| Formula | Symmetry | Method | Result |
|---|---|---|---|
| MgPd6Ga8 | No. 148 | r²SCAN | bulk modulus 122 GPa |
| MgCN2 | No. 166 | r²SCAN | calculated bandgap energy 4.29 eV |
| CuBO3 | No. 167 | HSE06 | mean AM spin splitting at the HSE06 level 0.050 eV |
| 3R-NbS2 | R3m | r2SCAN+rVV10 | rigidity modulus 31 GPa; elastic modulus 78 GPa |